When tetragonal Ba₂HfMoO₆ (I4/mmm, tetragonal) is calculated with r²SCAN+U shifted to the HSE06 gap, the refractive index n (λ → ∞) is 2.23, the high-frequency relative permittivity is 4.96, the 589 nm refractive index is 2.33, the birefringence Δn at long wavelengths is 0.046, the birefringence value (Δn) at λ = 589 nm is 0.062 and the E_onset (direct absorption, α = 1/μm) is 2.99 eV. We ran r²SCAN+rVV10 on monoclinic Y₃GaS (P2₁/m, monoclinic) and found that its EFG Vzz (Ga) is 2.23 ×10²¹ V/m², its EFG asymmetry parameter η at the Ga site is 0.53, its Ga NQCC (absolute value) is 9.21 MHz, its highest nuclear quadrupole resonance frequency of gallium is 4.81 MHz, its EFG Vzz (S) is -1.05 ×10²¹ V/m² and its EFG asymmetry parameter η at the S site is 0.05.